Calculated properties

an adlayer of NH3 on Al-terminated Ni2Al3(10-11), 1.21 nm² cell
functional: harmonic free energies on rev-vdW-DF2
remark: not checked against measurements; rough, and ignores reactions
equilibrium θ under NH3 (10 Pa, 200 °C): 0.0 per nm²
equilibrium θ under NH3 (10 Pa, 300 °C): 0.0 per nm²
equilibrium θ under NH3 (10 Pa, 400 °C): 0.0 per nm²